Computed values

crystal  case  theory  remark  result
S_Si at the A-type NiSi2/Si(111) interface  incorporated dose: 1.95x10^14 at/cm2  HSE06  a lone dopant may differ; an idealized interface; the same calculation in r2SCAN failed its lab check  segregation energy E_seg from the NiSi2 interior -1.21 eV; change in n-type Schottky barrier height (doped − undoped) -0.35 eV
I4/mmm Ba2ZnN2 (001) deposited on Pna2_1 BiInO3 (110)  -  r2SCAN+rVV10  -  W_sep 1.26 J/m2; shortest film–substrate distance 2.17 Å; interface dipole (ID) -2.09 eV
I4_1/a CaWO4 (001) on an I4/mcm Ba3SiO5 (001) substrate  -  r2SCAN+rVV10 with HSE06 band edges  -  valence band step from the substrate to the film -2.85 eV; conduction band step from the substrate to the film -2.21 eV
ZrMo2 on AlN (0001)  -  r2SCAN with HSE06 band edges  this method failed its lab check  Schottky barrier Φn 2.93 eV; Schottky barrier Φp 2.68 eV